DFT results

amorphous Ge34As19Sb7S40 was studied in r²SCAN+D3 (remark: a learned potential made the glass), where its formation energy per atom equals -0.109 eV atom⁻¹.
Within r²SCAN+D3, amorphous Ge40As18S42 (remark: a learned potential made the glass) is found to have a formation energy per atom of -0.113 eV atom⁻¹.
Within DFT (r2SCAN), amorphous Mg50Si43Ti7 oxide (remark: a learned potential made the glass) is found to have a formation energy per atom of -2.945 eV atom⁻¹.
Within DFT (r2SCAN), amorphous LaSiAlOxNy (La:Si:Al = 41:35:24, O:N = 80:20) (remark: a learned potential made the glass) is found to have a formation energy per atom of -2.915 eV atom⁻¹.
Within DFT (r2SCAN), amorphous Ta0.45Si0.35La0.2O2.125 (remark: a learned potential made the glass) is found to have a formation energy per atom of -3.102 eV atom⁻¹.
amorphous As24Ge11.5Sb11Se53.5 was studied in r²SCAN+D3 (remark: a learned potential made the glass), where its formation energy per atom equals -0.100 eV atom⁻¹.
amorphous Al0.405Si0.265La0.22Y0.11O1.632 was studied in DFT (r2SCAN) (remark: a learned potential made the glass), where its formation energy per atom equals -3.298 eV atom⁻¹.
Within DFT (r2SCAN), amorphous Mg0.59Al0.35Sc0.06O1.205 (remark: a learned potential made the glass) is found to have a formation energy per atom of -2.954 eV atom⁻¹.